With r²SCAN, we obtain for a W2Ta2Sc3RbO16(100) slab in P2/c, No. 13 a semilocal ionisation energy of 3.31 eV and a semilocal electron affinity of -0.52 eV.

With r²SCAN, we obtain for Ni3Sc in P4_12_12, No. 92 a volume of 12.8 Å³ per atom.

Calculations on an Ir5Si4(201) slab in P4/m, No. 83 with r²SCAN yield a work function of 4.91 eV.

With r²SCAN, we obtain for Al3Si2As3 in Pmn2_1, No. 31 a volume of 22.2 Å³ per atom.

With HSE, we obtain for wurtz-stannite CdAg2GeSe4 a calculated band gap of 0.97 eV.

Calculations on Ta5S2 in I4/mmm, No. 139 with optB88-vdW yield a density of 13.23 g/cm³, an energy above competing phases of 38 meV/atom and a states at Fermi level of 0.47 per eV per atom.

With HSE, we obtain for Ca2C3 in Pa-3 a calculated band gap of 2.98 eV.

With r2SCANh, we obtain for ZrBaN2 in P4/nmm, No. 129 a net magnetic moment of 0.00 μB per atom.